cubic LiMg2Pt (space group Fm-3m), (110) face, thickness t = 6.8 Å
functional: DFT (PBEsol)
specific surface energy: 1.1 J m⁻²

hexagonal HfNbN2 (space group P-6m2), (11-20) face, thickness t = 4.6 Å
functional: DFT (PBE)
workfunction: 3.8 eV